Simulation summary

methylated a-SiO$_2$ (SiOCH model) with 2.8 Si-CH$_3$ and 1.4 OH per nm², reaction O-H* + Ru(acac)3 → O-Ru(acac)2* + Hacac (Ru(acac)3 = tris(acetylacetonato)ruthenium) at a full inhibitor layer of bis(dimethylamino)dimethylsilane (bound by SiMe2(NMe2)2 + H* → SiC4H12N* + C2H7N; 0.7 per nm²), 1.45 nm² cell by rev-vdW-DF2//r2SCAN+rVV10 (remark: not checked against measurements; one patch of a glass that a learned potential made; the slab may have a lower form) -> transition-state energy (relative to the separated reactants) 1.57 eV, reaction energy (from the separated reactants to the adsorbed products) 1.07 eV, reaction energy (from the separated reactants to the separated products) 1.54 eV